{"formula": "A-La2O3", "case": "Al-O pair (Al_{La}–O_{i}), charge +1, spin 1/2, about C1 symmetry, nucleus: La with 8 O at 2.31 to 2.97 Å, 2.97 Å from the atom with the most spin", "xc": "r²SCAN on HSE06 geometries", "remark": "the isotropic part lacks core polarization", "isotropic hyperfine constant a_iso of ¹³⁹La [MHz]": -9.47, "axial component T of the ¹³⁹La A-tensor (A∥ = a_iso + 2T) [MHz]": -1.35}
{"formula": "the reactant complex of the gas-phase protolysis Ti(N(CH3)2)3Cp + CH3OH → Ti(N(CH3)2)3(CH3O) + CpH", "case": "singlet", "xc": "ωB97M-V//ωB97X-D3(BJ)", "remark": "not checked against measurements", "enthalpy relative to the separated reactants at 298 K [kJ/mol]": -30.6}
{"formula": "fluorinated α-Al2O3(1-102), with 8.2 terminal F and 8.2 bridging F per nm²", "case": "recoil ejection of AlF from the surface, kick along the outward normal to the group AlF as a whole, which has 3 Al-O and 2 Al-F bonds to the surface and whose Al lies 1.57 Å below the highest atom, 1.22 nm² cell at 0 K", "xc": "PBEsol on r²SCAN geometries", "remark": "not checked against measurements", "frozen-fragment dissociation energy for loss of neutral AlF [eV]": 10.37}
{"formula": "W_5/C54-TiSi2(001) (bare)", "case": "lowest-energy 3D or upright configuration", "xc": "r²SCAN+rVV10", "remark": "the thin slab distorts; the surface is metastable, as it has a lower form", "minimum intra-cluster W-W bond length [angstrom]": 2.46, "shortest adsorbate–Si(surface) distance [angstrom]": 2.43, "net atomic charge summed over the cluster, Bader method [e]": -0.64, "cluster net spin magnetic moment from Hirshfeld analysis [μ_B]": 0.0, "cluster–support adhesion energy, E_adh (gas-phase cluster fixed in the adsorbed geometry as reference, positive for binding) [eV]": 16.31}
{"formula": "clean amorphous InGaZnO4 surface", "case": "one impact of a neutral 35 eV Ar atom, θ_i = 0°, aim point 0.1 Å off the centre of the largest gap between the top atoms, impact parameters 1.13 Å to O (1.8 Å below the top) and 1.83 Å to Zn (2.4 Å below the top), T = 0 K", "xc": "RPBE molecular dynamics", "remark": "not checked against measurements; one trajectory, not a mean; a learned potential made the glass", "number of bonds of the slab remaining broken among retained atoms, after relaxation": 11, "number of new slab bonds among the atoms that stay, after relaxing": 10}
{"formula": "HCOOH* → COOH* + H* on Ru(0001) precovered with 1.3 dmbd nm⁻²", "case": "1.59 nm² cell, dmbd: 2,3-dimethylbutadiene", "xc": "RPBE//rev-vdW-DF2", "transition-state energy relative to the adsorbed reactant [eV]": 0.62, "reverse activation barrier from the separately adsorbed products [eV]": 1.26}
{"formula": "gaseous Mg(iPr)Cl", "case": "name: chloro(isopropyl)magnesium", "xc": "binary-encounter-Bethe (BEB) theory on Hartree-Fock orbitals with an ωB97M-V threshold", "remark": "this method missed its lab check", "total electron-impact ionization cross section at the peak [Å²]": 14.3}
{"formula": "tantalum silicide Ta2Si", "sg": "I4/mcm", "case": "freestanding [001]-oriented nanowire, 0.64 nm in diameter,, Ta6Si4 per period, 10 atoms in total", "xc": "r²SCAN", "remark": "this method missed its lab check on elements' work functions; magnetic here, unlike the bulk, perhaps spuriously; counted from a Fermi level inside its gap", "electron work function [eV]": 3.75}
{"formula": "amorphous SiO2 on amorphous InGaZnO4 (model 2)", "case": "Si atom (bonded to 4 O at 1.57 to 1.78 Å; 1.9 Å from the defect's centre; 5.1 Å into the amorphous SiO2 from the interface) at an O vacancy (charge +2; 5.7 Å into the amorphous SiO2 from the interface) in a stack", "xc": "HSE06 ΔSCF", "remark": "atoms' shifts narrowly missed their lab check; one small model of the interface; atoms move off their sites; the frozen core made Si's shifts 12% too large in test molecules", "Si 2p core-level shift (CLS) referenced to the same atom in the defect-free cell [eV]": 2.31}
{"formula": "4H-SiC", "sg": "P63mc", "case": "Ir in an interstitial position, 4H polytype, charge 0, spin 1/2, about C1 symmetry, nucleus: Si with 4 C at 1.77 to 1.89 Å, 1.77 Å from the atom with the most spin", "xc": "r²SCAN on HSE06 geometries", "remark": "the isotropic part lacks core polarization", "isotropic hyperfine interaction with the ²⁹Si nucleus [MHz]": -22.8, "²⁹Si dipolar hyperfine coupling T (A∥ = a_iso + 2T) [MHz]": -2.86}
{"formula": "gallium zinc oxide (amorphous, 1 Ga per 5 Zn)", "case": "O atom (bonded to 4 Zn; 2.10 Å from the defect) at interstitial H (charge -1; as a hydroxyl; nearest metals Zn at 2.4 Å, Zn at 2.5 Å, Zn at 2.6 Å, Zn at 2.6 Å and Zn at 2.8 Å)", "xc": "r²SCAN", "remark": "such values missed their lab check; a learned potential made the glass; it may ionize in a larger cell; metals trap two of the electrons, and in HSE06 such forms are almost never as stable as charge +1; includes a lasting rearrangement of the glass", "nuclear quadrupole coupling constant C_Q of ¹⁷O [MHz]": -1.20, "quadrupolar asymmetry parameter η_Q": 0.85}
{"formula": "α-SnO", "sg": "P4/nmm", "case": "F-K pair (F_{O}–K_{Sn}), charge 0, atom: F with 3 Sn at 2.31 to 2.37 Å, 1 K at 2.53 Å and 4 O at 2.61 to 2.83 Å, part of the defect", "xc": "PBEsol ΔSCF on r²SCAN geometries", "remark": "such values missed their lab check, which had only other elements", "ΔE_B(F 1s) relative to F_O (q = +1) [eV]": -0.41}